With r²SCAN, we obtain for the Al adatom on Au-terminated fluorite AuAl2(100) (ideal bulk truncation, energetically most favorable termination) (remark: not checked against measurements; its lowest form is 2 × Al vacancy plus 3 × Al adatom; this ideal face wouldn't be stable in equilibrium) an E_f^eff at 300 °C (relative to stoichiometric bulk) of -1.17 eV. Calculations on surface V_Pd on Pd2Si(11-20) (Fe2P prototype, Pd termination) (ideal bulk truncation, energetically most favorable termination) with RPBE (remark: not checked against measurements; this ideal face wouldn't be stable in equilibrium; the crystal distorts easily, so it may depend on the cell) yield an E_f^eff at 300 °C (relative to stoichiometric bulk) of 0.15 eV. Calculations on interstitial Y in Al2Y (Fd-3m) with RPBE (remark: not checked against measurements; its lowest form is Y on Al's site plus Al interstitial) yield a defect formation energy (effective), E_f^eff, for the on-stoichiometry crystal at 300 °C of 4.54 eV and a pairing energy (Y on Al's site and Al interstitial, energy cost of separating the pair) of 0.78 eV. With RPBE, we obtain for the Al adatom on Al/Zr-terminated CrB-type ZrAl(001) (ideal cut) (remark: not checked against measurements; uses lower magnetic states in which it wasn't relaxed; this ideal face wouldn't be stable in equilibrium) an E_f^eff at 300 °C (relative to stoichiometric bulk) of -0.20 eV. With r²SCAN, we obtain for Ir on Si's site paired with one Si vacancy in IrSi (Pnma) (remark: this method missed its lab check on diffusion in compounds; the perfect crystal would probably distort at 0 K; the crystal distorts easily, so it may depend on the cell; may not be converged with the cell's size) a defect formation energy (effective), E_f^eff, for the on-stoichiometry crystal at 300 °C of 3.27 eV. Calculations on an adsorbed silicon atom on the Si-terminated surface of (10-10)-oriented C40 NbSi2 (as-cleaved surface cell kept, top atoms shifted to the lowest minimum found) with RPBE (remark: not checked against measurements) yield an E_f^eff at 300 °C (relative to stoichiometric bulk) of 0.18 eV. With GGA-PBEsol, we obtain for the silicon adatom on the mixed calcium–silicon termination of CrB-type CaSi(001) (bulk-truncated surface) (remark: not checked against measurements; this ideal face wouldn't be stable in equilibrium) an E_f^eff at 300 °C (relative to stoichiometric bulk) of -0.02 eV. With GGA-PBEsol, we obtain for the V_Hf defect in orthorhombic hafnium disilicide (HfSi2) (Cmcm) (remark: the same calculation in r2SCAN missed its lab check on diffusion in compounds) a defect formation energy (effective), E_f^eff, for the on-stoichiometry crystal at 300 °C of 0.83 eV. Calculations on V_Si on the Si/Zr-terminated (111) surface of CrB-type ZrSi (ideal bulk truncation, energetically most favorable termination) with r²SCAN (remark: not checked against measurements; uses lower magnetic states in which it wasn't relaxed) yield an E_f^eff at 300 °C (relative to stoichiometric bulk) of 2.13 eV. With r²SCAN, we obtain for V_Si on the Si/Ti-terminated (010) surface of FeB-type TiSi (bulk-truncated surface) (remark: not checked against measurements; uses lower magnetic states in which it wasn't relaxed; this ideal face wouldn't be stable in equilibrium) an E_f^eff at 300 °C (relative to stoichiometric bulk) of 1.33 eV. Calculations on the Al atom adsorbed on the mixed Al–Ru termination of Os2Al3-type Ru2Al3(112) (ideal bulk truncation, energetically most favorable termination) with r²SCAN (remark: not checked against measurements; uses lower magnetic states in which it wasn't relaxed; this ideal face wouldn't be stable in equilibrium) yield an E_f^eff at 300 °C (relative to stoichiometric bulk) of -0.11 eV. Calculations on a single Al vacancy on Al3Lu(100) (L1_2 phase, Al/Lu termination) (ideal bulk truncation, energetically most favorable termination) with GGA-PBEsol (remark: not checked against measurements) yield an E_f^eff at 300 °C (relative to stoichiometric bulk) of 1.19 eV. With GGA-PBEsol, we obtain for a native vanadium interstitial in tetragonal vanadium trialuminide (Al3V) (I4/mmm) (D0₂₂ phase) (remark: not checked against measurements) a defect formation energy (effective), E_f^eff, for the on-stoichiometry crystal at 300 °C of 4.76 eV. Calculations on the Si vacancy on Si-terminated W5Si3-type W5Si3(110) (ideal cut) with RPBE (remark: not checked against measurements; uses lower magnetic states in which it wasn't relaxed; another, rearranged cut of this plane is lower) yield an E_f^eff at 300 °C (relative to stoichiometric bulk) of 0.22 eV. Calculations on the Al adatom on Li-terminated L12 Al3Li(100) (as-cleaved surface cell kept, top atoms shifted to the lowest minimum found) with r²SCAN (remark: not checked against measurements; its lowest form is Al on Li's site plus Li adatom; this form of the face wouldn't be stable in equilibrium) yield an E_f^eff at 300 °C (relative to stoichiometric bulk) of 0.23 eV. With GGA-PBEsol, we obtain for the Al adatom on RhAl(210) (CsCl prototype, Al-terminated) (ideal bulk truncation, energetically most favorable termination) (remark: not checked against measurements) an E_f^eff at 300 °C (relative to stoichiometric bulk) of 1.34 eV. Calculations on lanthanum-on-silicon-site plus silicon monovacancy pair in tetragonal lanthanum disilicide (LaSi2) (I41/amd) with r²SCAN (remark: this method missed its lab check on diffusion in compounds; uses lower magnetic states in which it wasn't relaxed) yield a defect formation energy (effective), E_f^eff, for the on-stoichiometry crystal at 300 °C of 4.48 eV. With RPBE, we obtain for the Pt_i defect in tetragonal diplatinum silicide (Pt2Si) (I4/mmm) (remark: not checked against measurements) a defect formation energy (effective), E_f^eff, for the on-stoichiometry crystal at 300 °C of 2.56 eV. With GGA-PBEsol, we obtain for nickel-on-aluminum-site plus aluminum monovacancy pair in orthorhombic Al3Ni5 (Cmmm) (cell chosen so that a < b) (remark: the same calculation in r2SCAN missed its lab check on diffusion in compounds; a lower form of the defect may exist) a defect formation energy (effective), E_f^eff, for the on-stoichiometry crystal at 300 °C of 1.99 eV. With r²SCAN, we obtain for aluminum-on-copper-site plus copper monovacancy pair in monoclinic AlCu (C2/m) (beta = 125°) (remark: this method missed its lab check on diffusion in compounds) a defect formation energy (effective), E_f^eff, for the on-stoichiometry crystal at 300 °C of 0.77 eV. With r²SCAN, we obtain for Co vacancy in CoSi (P213) (remark: this method missed its lab check on diffusion in compounds) a defect formation energy (effective), E_f^eff, for the on-stoichiometry crystal at 300 °C of 1.10 eV. Calculations on the nickel adatom on the mixed aluminum–nickel termination of CsCl-type NiAl(110) (bulk-truncated surface) with r²SCAN (remark: not checked against measurements; uses lower magnetic states in which it wasn't relaxed) yield an E_f^eff at 300 °C (relative to stoichiometric bulk) of 1.50 eV. With RPBE, we obtain for silicon-on-vanadium-site plus vanadium monovacancy pair in hexagonal vanadium disilicide (VSi2) (P6222) (remark: the same calculation in r2SCAN missed its lab check on diffusion in compounds; uses lower magnetic states in which it wasn't relaxed) a defect formation energy (effective), E_f^eff, for the on-stoichiometry crystal at 300 °C of 4.81 eV. With r²SCAN, we obtain for a single Hf vacancy at the mixed Al/Hf-terminated HfAl(001) surface (CrB type) (bulk-truncated surface) (remark: not checked against measurements; its lowest form is Al vacancy plus Al on Hf's site; uses lower magnetic states in which it wasn't relaxed; this ideal face wouldn't be stable in equilibrium) an E_f^eff at 300 °C (relative to stoichiometric bulk) of 0.75 eV.